DFT results

Sc3BC3, (110) film, thickness ≈ 12 Å, indices referred to the ordered cell, Mg substituted for the outermost Sc by r²SCAN -> mean density of states in a window of roughly ±0.2 eV centred on EF 0.366 states/eV per atom
(100)-oriented ScNiP surface [Pnma], slab thickness = 12.5 Å by OFR2 -> mean density of states in a window of roughly ±0.2 eV centred on EF 0.477 states/eV per atom
Pd2Au8Ag, (110) film, about 8 Å thick (on the ordered crystal's own axes), with Ni for the outermost Au by r²SCAN -> mean density of states in a window of roughly ±0.2 eV centred on EF 0.382 states/eV per atom, spin polarization near the Fermi level -21.25 %, maximum site-projected spin moment 1.023 μB
(11-20)-oriented LaYZn2In2 surface [P-3m1], slab thickness = 9.3 Å by vdW-DF3-opt2 -> mean density of states in a window of roughly ±0.2 eV centred on EF 0.800 states/eV per atom
(001)-oriented Ta6RhPt5 surface [Immm], slab thickness = 17.8 Å by optB86b-vdW -> mean density of states in a window of roughly ±0.2 eV centred on EF 0.754 states/eV per atom
LiRuO3 [Pnma], (100) surface, 10.3 Å film by HSEsol -> mean density of states in a window of roughly ±0.2 eV centred on EF 0.337 states/eV per atom
YSc2Pd4Zn [R-3m] by GGA-PBEsol -> mean density of states in a window of roughly ±0.2 eV centred on EF 0.673 states/eV per atom, arithmetic mean of the Voigt and Reuss shear moduli 22.84 GPa, isotropic Young's modulus in the Voigt–Reuss–Hill (VRH) scheme 63.77 GPa, elastic constant C11 164.2 GPa, elastic constant C12 95.29 GPa, elastic constant C13 83.50 GPa
(101)-oriented MoSi2-type Au2Al surface [I4/mmm], slab thickness = 6.2 Å by vdW-DF -> mean density of states in a window of roughly ±0.2 eV centred on EF 0.350 states/eV per atom
Au2AgZn [R-3m] by vdW-DF-cx -> mean density of states in a window of roughly ±0.2 eV centred on EF 0.252 states/eV per atom, mean carrier speed at the Fermi energy 11.81 10⁵ m/s
(110)-oriented WCo2Al surface [P4/mmm], slab thickness = 5.7 Å by r²SCAN -> mean density of states in a window of roughly ±0.2 eV centred on EF 0.858 states/eV per atom
(100)-oriented CrB-type ScGa surface, slab thickness = 11.9 Å by DFT-LDA -> mean density of states in a window of roughly ±0.2 eV centred on EF 1.005 states/eV per atom
Au2Ag3 [C2/m] by MS1 -> mean density of states in a window of roughly ±0.2 eV centred on EF 0.259 states/eV per atom